Computed values

formula  case  functional  remark  shortest bond from adsorbate O to surface Ta [angstrom]
hexafluoroacetylacetone (enol) adsorbed on bare cubic TaN(100), distorted  non-dissociative adsorption, θ = 0.65 nm⁻²  rev-vdW-DF2  the thin slab distorts; the surface is metastable, as it has a lower form  2.11